Computed values

crystal	symmetry	functional	total magnetic moment allowing for noncollinear order [μB per formula unit]
Cu2F10Zr	P-6m2, no. 187	r2SCAN, by a search for non-collinear orders	0.00
NiMn2Cr2Se6	R-3	r2SCAN, by a search for non-collinear orders	14
FLiMnO	P3m1, no. 156	r2SCAN+U, by a search for non-collinear orders	0.00
inverse spinel CuFe2O4	Imma, no. 74	r2SCAN, by a search for non-collinear orders	1.00
low-temperature phase MnBi	P63/mmc	r2SCAN, by a search for non-collinear orders	3.95
delafossite AgCrO2	R-3m, no. 166	r2SCAN+U, by a search for non-collinear orders	0.00
O3-CrKS2	-	r2SCAN, by a search for non-collinear orders	3.00
Fe5O9Tl3	C2, no. 5	r2SCAN, by a search for non-collinear orders	0.00